transition-state theory on HSE06-D3(BJ)//r²SCAN+rVV10 predicts that the reaction N-H* + Mo(MeCp)(CO)2(NO) → N-Mo(CO)2(NO)* + MeCpH (Mo(MeCp)(CO)2(NO) = dicarbonyl(methylcyclopentadienyl)(nitrosyl)molybdenum) at a full inhibitor layer of acetic acid (bound by AcOH + NH2* → C2H3O2* + NH3; 4.3 per nm²) on amorphous Si$_3$N$_4$ with surface densities of 4.3 NH$_2$ and 4.3 NH per nm² (cell footprint 1.16 nm², gas pressure set to 10 Pa) (remark: not checked against measurements; its edge-sharing tetrahedra may be unusually reactive; one patch of a glass that a learned potential made; the slab has a lower form; with estimated vibrations) has a lg(k/s⁻¹) for the reaction starting from the adsorbed state, 250 °C of -15.6.

B2GP-PLYP-D3(BJ)//ωB97X-D3(BJ) gives the gas-phase dissociative ionization e⁻ + AlCl2(OMe) → AlCl(OMe) + Cl⁺ + 2 e⁻ (remark: not checked against measurements) a thermochemical threshold E$_{th}$(0 K) of 17.85 eV.

scalar-relativistic LDA gives an isolated neutral V–Rb atom pair (lowest-energy state found, with respect to the isolated atoms) (remark: not checked against measurements) a two-body interaction energy at 0.25 Å separation of 8956.1 eV, a two-body interaction energy at 0.3 Å separation of 5887.9 eV, a two-body interaction energy at 0.35 Å separation of 4056.8 eV, a two-body interaction energy at 0.4 Å separation of 2770.7 eV, a two-body interaction energy at 0.45 Å separation of 1957.3 eV and a two-body interaction energy at 0.5 Å separation of 1431.1 eV.

PBE0-D3(BJ) gives the gas-phase reaction ZnCl2(C2H4) → ZnCl2 + C2H4 (remark: not checked against measurements; a ligand is only loosely held) a bond dissociation enthalpy, ΔH_298 of 32.2 kJ/mol and a reaction entropy change at 298 K, 1 bar of 112 J/(mol K).

harmonic transition-state theory on rev-vdW-DF2 gives SiCl(CH$_3$)$_2$* → Si(CH$_3$)$_2$* + Cl* on Ir(111) (remark: this method missed its lab check on barriers) a lg(k$_{fwd}$/s⁻¹) at 200 °C of 8.2, a lg(k$_{fwd}$/s⁻¹) at 300 °C of 9.0, a lg(k$_{fwd}$/s⁻¹) at 400 °C of 9.6 and a log10 of the reverse rate coefficient in s⁻¹ per surface site at 300 °C, for unit coverages of the reacting species of 7.2.

r²SCAN with semicore states gives an O atom (bonded to 1 In and 2 Ga at 1.88 to 2.20 Å) in amorphous InGaZnO4 (defect-free, quenched sample 3) (remark: such values missed their lab check; a learned potential made the glass) a ¹⁷O quadrupolar coupling constant C_Q of 4.11 MHz.

a collision-limit estimate on ωB97M(2)//PBE0-D3(BJ) predicts that the gas-phase reaction AsPh3 → AsPh2 + Ph (remark: not checked against measurements) has a log10(k∞,max/s⁻¹) at 200 °C of -14.9, a log10(k∞,max/s⁻¹) at 300 °C of -8.7 and a log10(k∞,max/s⁻¹) at 400 °C of -4.3.

r²SCAN predicts that wurtzite AlN with 4.17% B and 4.17% Lu on the cation sublattice (relaxed lattice parameters and positions (zero stress), one Al$_{44}$B$_2$Lu$_2$N$_{48}$ SQS, no configurational averaging) (remark: not checked against measurements) has a lattice constant a of 3.110 angstrom and a c lattice parameter of 4.975 angstrom.

r²SCAN on r²SCAN+rVV10 geometries predicts that an unsupported 6-cation-layer (001) slab cleaved from ferroelectric o-HfO$_2$ (Pca21) (polar axis along c, 3 H$_2$O adsorbed on each surface and 1 H⁺ transferred from the positive to the negative surface per 26 Å² cell) (remark: not checked against measurements; rough, as the bare film leaves this phase) has an energy change per cell on H$_2$O uptake, relative to the bare film (negative if favourable) of -6.967 eV.

r²SCAN gives substitutional iron on the silicon site in low quartz (O$_2$Si) (total magnetization (μB): 5 for q = -1, 4 for q = -2) (remark: such values missed their lab check) a spectral width of the emission at T = 0 K (h⁺ capture, initial q = -2) of 0.62 eV.

HSE06 on r²SCAN+rVV10 geometries gives tetragonal HfO$_2$:La,Nb (P42/nmc, 6.25% La and 6.25% Nb relative to all cations) (film constrained in plane to the (001) net of the polar phase, biaxially strained by 0%, own lowest-energy orientation, alloy modeled by one Hf$_{28}$La$_2$Nb$_2$O$_{64}$ SQS) (remark: not checked against measurements; the tetragonal cell is distorted, and is tetragonal only on average) a computed bandgap (counting any defect levels) of 4.8 eV.

HSE06 predicts that B$_2$BeIr$_5$Mg$_2$ (P4/mbm, no. 127) (at the r2SCAN equilibrium geometry) has a (ρ₀λ)_a, constant mean free path of 22.0 ×10⁻¹⁶ Ω m², a product of bulk resistivity and electron mean free path for current along c, with constant mean free path of 6.94 ×10⁻¹⁶ Ω m² and a ρλ (constant λ, from direction-averaged σ) of 12.8 ×10⁻¹⁶ Ω m².